Calculated properties

Compound & Symmetry & Case & Theory & Remark & Result \\
\hline
gas-phase oxidative addition Ru(CH3)Cp(CO) + HCl → RuH(CH3)CpCl(CO) & - & - & r2SCAN-D4//ωB97X-D3(BJ) & the same calculation in ωB97M-V missed its lab check on transition metals' reaction enthalpies; a species has a lower, rearranged form & enthalpy of reaction at 298 K -111.5 kJ/mol \\
wurtzite AlN doped with 50% In on the cation sites & - & zero pressure, single Al24In24N48 SQS realization, lowest switching path found with all atoms free to move independently, 48 f.u. & LDA & not checked against measurements & activation barrier for ferroelectric switching 95.7 meV per formula unit \\
InP(100)-(2×2), ending in P dimers with one H each & - & etch step *In + *PH + HF(g) + HF(g) → *In-F + *PH-H + HF(g) (HF splitting its H-F bond over In and PH, with a second HF as the proton's relay), 1.39 nm^2 surface supercell & transition-state theory on rev-vdW-DF2//r2SCAN+rVV10 & not checked against measurements & base-10 logarithm of the forward rate constant in s⁻¹ at 25 °C, with the adsorbed state as the initial state 1.0; base-10 logarithm of the forward rate constant in s⁻¹ at 250 °C, with the adsorbed state as the initial state 5.9; base-10 logarithm of the forward rate constant in s⁻¹ at 600 °C, with the adsorbed state as the initial state 8.5 \\
4H-SiC & P63mc & Ti on Si's site next to a vacancy of Si, 4H polytype, charge -2, spin 1, on the hexagonal site of Si and the quasi-cubic site of Si, about Cs symmetry, nucleus: Si with 4 C at 1.83 to 1.91 Å, 1.83 Å from the atom with the most spin, mean of 2 alike, the 2nd highest in isotropic coupling's size of 3 such & r2SCAN on HSE06 geometries & - & spin density integrated over the atom's Voronoi cell 0.005 electrons \\
interstitial H near the interface of amorphous HfO2 on amorphous InGaZn4O7 & - & 1.8 Å into the amorphous HfO2 from interface 1, bonded to 1 O at charge +1, bonded to 1 Ga + 1 Zn at charge -1, Fermi level at the VBM of amorphous InGaZn4O7, against H2 molecules & HSE & one site in one model; not checked against measurements & E_form(q = +1) -2.92 eV \\
gaseous HfCp2H⁻ & - & triplet, anion of: bis(cyclopentadienyl)hydridohafnium & B2GP-PLYP-D3(BJ)//ωB97X-D3(BJ) & a ground state's spin is unsure; more diffuse functions might bind the anion more & singlet–triplet splitting ΔEST (singlet minus triplet, no ZPE) -0.05 eV \\
Co at the coincidence-site interface joining Mo(001) to TiN(001) & - & one solute per 0.79 nm² of interface, lattice-matched at 8:9 surface cells with a 45° twist, mismatch strain of -0.7% and -0.7% taken up by TiN & GGA-PBEsol & the same calculation in r2SCAN missed its lab check; an idealized interface, with no sites tried inside the TiN & free-surface minus interface segregation energy per solute atom (Rice-Wang, negative = embrittling), with the solute on the Mo fracture surface 1.32 eV \\
aqueous cleavage of the Si-O bond of Si(CH3)-O at a corner of the cage Si4O6, whose other corners bear H (a cluster model of a low-k organosilicate) by H3PO4 & - & microsolvated by 3 extra waters, 1 mol/L etchant, associative route & ωB97M-V/SMD//B3LYP-D4 & this method missed its lab check; the change with temperature is unreliable & ΔG‡ at 80 °C (maximum rise in G from the reactants or any prior minimum) 83.7 kJ/mol; per-bond log10 TST rate (rate in s⁻¹) for 1 M etchant at T = 80 °C 0.5; ΔG‡ at 160 °C (maximum rise in G from the reactants or any prior minimum) 101.0 kJ/mol; per-bond log10 TST rate (rate in s⁻¹) for 1 M etchant at T = 160 °C 0.8 \\
aqueous equilibrium [TeCl(OH)3(H2O)2] + Cl⁻ + H⁺ ⇌ [TeCl2(OH)2(H2O)] + 2 H2O & - & - & ωB97M-V/SMD//B3LYP-D4 with no outer waters and a literature proton hydration energy & not checked against measurements, and ωB97M-V/SMD's mean absolute error on binding constants is 8.1 log units & logarithm of the equilibrium constant (log_10 K) at 25 °C 4.8; standard reaction free energy ΔG° at 25 °C -27.6 kJ/mol \\
bare Ir(111) & - & F atom (bonded to C) of intact adsorbed CF, coverage 0.98 per nm² & r2SCAN ΔSCF on r2SCAN+rVV10 geometries & not checked against measurements & F 1s binding energy plus the adsorbate-free surface's work function minus the 1s binding energy of F bonded to H in gaseous HF -3.08 eV; initial-state contribution to the F 1s core-level shift relative to F bonded to H in gas-phase HF, with the work function of the adsorbate-free surface added 1.98 eV; core-hole screening part of the F 1s CLS relative to F bonded to H in an isolated HF molecule, with the pre-adsorption surface work function added to the binding energy -5.06 eV \\
Ga2O3 in the amorphous phase & - & O atom (bonded to 3 Ga; 3.74 Å from the defect) at an O vacancy holding one H (charge -1; as H on metal; the missing O was bonded to 3 Ga; nearest metals Ga at 1.7 Å, Ga at 1.8 Å, Ga at 2.5 Å, Ga at 3.0 Å and Ga at 3.7 Å) & LAK on r2SCAN geometries & such values missed their lab check; a learned potential made the glass; metals trap two of the electrons, and in HSE06 such forms are almost never as stable as charge +1 & electric quadrupole coupling constant C_Q of the O-17 nucleus 3.21 MHz \\
(01-12) facet of InF3 & - & reaction In(C2H5)* + F* + Zn(C2H5)2(g) → In(C2H5)2* + ZnF(C2H5)(g) at a top In atom (originally bonded to 6 F), 1.17 nm^2 surface supercell & HSE06-D3(BJ)//r2SCAN+rVV10 & not checked against measurements; a state may be metastable & reaction energy of ligand uptake 0.80 eV \\
unsupported w-AlN(0001) film (P6_3mc, 6 cation layers) & - & NH2⁻/H⁺ adsorbed on the positive/negative polar surface, 3 of each per 2×2 supercell of area 33 Å² & HSE06 on r2SCAN+rVV10 geometries & not checked against measurements; sensitive to the arrangement of H; the k-mesh can miss a band edge & ionization energy I at the face with positive polarization charge 5.51 eV; E_vac − E_VBM at the negative polar surface 3.91 eV; electron affinity (EA) on the face with positive polarisation charge 2.39 eV; electron affinity χ of the negatively poled surface 0.80 eV; calculated Eg (counting any surface states) 3.11 eV \\
complex of BCl(CH3)2 with Al(CH3)Cl2 formed when B(CH3)3 and AlCl3 exchange ligands in the gas phase & - & spin multiplicity 1 & ωB97X-D3(BJ) & - & B-C bond length (bond that breaks during the reaction) 4.10 angstrom; Mayer bond index of the B-C bond that the reaction cleaves 0.00; Al-Cl bond length (bond that breaks during the reaction) 2.48 angstrom; Mayer bond index of the Al-Cl bond that the reaction cleaves 0.41; separation of the boron and chlorine atoms between which the reaction forms a bond 1.82 angstrom; B–Cl Mayer BO (bond made in the reaction) 1.04 \\
dissociative electron capture by gaseous SnHCl3 to give SnHCl2 + Cl⁻ & - & - & ωB97M-V//ωB97X-D3(BJ) & not checked against measurements & minimum energy thermochemically required for the reaction at 0 K 0.16 eV \\
dissociative electron capture by gaseous InFBr to give InBr + F⁻ & - & - & ωB97M-V//ωB97X-D3(BJ) & not checked against measurements & minimum energy thermochemically required for the reaction at 0 K -0.56 eV \\
bare (110) face of tungsten & - & reaction SiH3(NSi2H6) → SiH3* + NSi2H6*, simulation cell cross-section 1.13 nm² & r2SCAN+rVV10 & this method missed its lab check on barriers & activation energy Ea referenced to the adsorbed state 0.58 eV; apparent barrier (transition state vs. separated reactants) -6.34 eV \\
gas-phase ion-pair formation e⁻ + MgCl(NHtBu) → MgCl⁻ + NHtBu⁺ (rearranged) + e⁻ & - & - & PBE0-D3(BJ)//ωB97X-D3(BJ) & not checked against measurements & minimum energy thermochemically required for the reaction at 0 K 6.53 eV \\
m-ZrO2 & - & Te_O defect, O site with 3 Zr ligands, mean bond length 2.09 Å, net spin moment 1 μB when the charge is +3 and 0 μB when it is +2, metastable geometry at charge +3 & HSE & it has rearranged away from the named sites; one charge is never the lowest (negative U); such barriers missed their lab check, and real ones can be far lower & classical barrier for electron capture at charge state +3 (configuration-coordinate diagram) 1.39 eV; Eb (Marcus), electron capture, q = +3 1.53 eV \\
gaseous Mg(OH)2 & - & name: dihydroxomagnesium & ωB97M-V//ωB97X-D3(BJ) & - & ΔE_relax (cation, neutral geometry → cation geometry) -0.38 eV \\
initially bare Cu(111), after adsorbing 1.5 O per nm² & - & reaction O(g) → O(surface), 0.66 nm² cell & rev-vdW-DF2//r2SCAN+rVV10 & r2SCAN+rVV10 missed its lab check & coverage-averaged reaction energy, 0 → this coverage -4.73 eV \\
gas-phase dissociative electron attachment e⁻ + Cu(NEtMe) → Cu⁻ + NEtMe & - & - & r2SCAN-D4//ωB97X-D3(BJ) & not checked against measurements & minimum energy thermochemically required for the reaction at 0 K 0.70 eV \\
regular Si-O bond near the interface of nitrided SiO2 on 4H-SiC(11-20) & - & 0.7 Å into the amorphous SiO2 from interface 1, total charge 0, reaction: Si-O + HF → Si-F + H-O & HSE & one path at one site in one model; an end point may not be fully relaxed; the path dips below its end; not checked against measurements & reverse energy barrier 0.15 eV; EFS − EIS 0.96 eV \\
bond scission in CH3CH2CH2CH* yielding CH3CH2CH2C* + H* on Si-terminated TiSi(210) (axes chosen so that b < c < a) & - & - & optB88-vdW//rev-vdW-DF2 & the same calculation in rev-vdW-DF2 missed its lab check & energy barrier for the surface reaction from the adsorbed initial state 0.95 eV \\
gaseous Ag(hfac)(PF3) & - & hfac: hexafluoroacetylacetonato & PBE0-D3(BJ) & - & d_Ag-O (central atom-ligand bond) 2.188 angstrom; d_Ag-P (central atom-ligand bond) 2.264 angstrom; IAO partial charge of the central Ag atom 0.65 e; Bader charge of the central Ag atom 0.58 e \\
gas-phase dissociation SeCl(NHMe) → SeCl + NHMe & - & - & r2SCAN-D4//ωB97X-D3(BJ) & not checked against measurements & bond dissociation energy at 0 K 2.36 eV \\
Ge & Fd-3m, no. 227 & ordered B-for-Ge substitution (1 per 16 Ge sites), cell formula Ge15B, SG F-43m, charge 0, tensile axis [111], other σij = 0 & r²SCAN & - & lateral strain ε_lat parallel to [1-10] at 14.4% axial extension -1.6 %; lateral strain ε_lat parallel to [1-10] at 15% axial extension -1.6 %; lateral strain ε_lat parallel to [1-10] at 15.6% axial extension -1.6 %; lateral strain ε_lat parallel to [1-10] at 16.2% axial extension -1.5 %; lateral strain ε_lat parallel to [1-10] at 17.5% axial extension -1.6 % \\
fluorinated monoclinic HfO2(-111) surface (18.3 F/nm²) & - & surface Hf atom (bonded to 3 O and 4 F, and to F of the adsorbate; 2.2 Å below the adsorbate-free surface's top heavy atom) beside reacted F2 (split into 2 × F (on Hf)), adsorbed at a surface density of 0.76 × 10¹⁴ per cm² & HSE06 ΔSCF on r2SCAN+rVV10 geometries & its lab check passed, but had no case like this; the surface is metastable, as it has a lower form; other products may be lower; less sure for a transition metal in a compound & binding energy offset of the hafnium 4f7/2 photoemission peak from the substrate's own peak 1.30 eV \\
a-InGaZnO (In:Ga:Zn = 1:1:2) & - & O atom (neighbours Ga at 1.84 Å (which has 4 O), Zn at 1.91 Å (4 O), In at 2.12 Å (5 O)), pristine structure from quench run 3, 1 eV line broadening, absolute energy scale set by the measured peak of ZnO & r2SCAN with a full core hole & such values missed their lab check; a learned potential made the glass & photon energy at which the O K-edge absorption cross section first reaches 0.25 Mb 532.15 eV; spectral centroid Ec of the oxygen K-edge absorption in the range 528 to 548 eV 538.66 eV; location of the 1st of 2 maxima in the O K-edge absorption cross-section 533.7 eV; energy position of oxygen K-edge XANES peak 2 of 2 537.7 eV \\
a-HfO2/a-InGa3Zn2O8 interface with a nearby oxygen vacancy & - & 0.1 Å from interface 2 in a-HfO2, coordinated by 2 Hf, 1 In and 1 Zn & HSE & one site in one model; a metastable level; not converged with the cell's size; this method missed its lab check & +1/0 CTL referenced to the VBM of amorphous InGa3Zn2O8 2.58 eV; (+1/0) charge transition level below the CBM of amorphous InGa3Zn2O8 0.28 eV; +1/0 CTL referenced to the VBM of amorphous HfO2 2.52 eV; (+1/0) charge transition level below the CBM of amorphous HfO2 3.04 eV \\
an adlayer of Me-amd on Co/Si-terminated CoSi(100) & - & 1.56 nm² cell, Me-amd: N,N'-dimethylacetamidinate & optB88-vdW//rev-vdW-DF2 & not checked against measurements; a forced packing, past saturation & average formation energy per adsorbate at a coverage of 5.1 nm⁻², relative to gas-phase CH4, NH3 and H2 4.43 eV \\
single O atom inserted into amorphous W36Si14N50 & - & average over structural models, each at its lowest-energy site & r²SCAN & a learned potential made the glass & distance from O to the nearest host atom 1.63 Å; coordination number of O 3.3 \\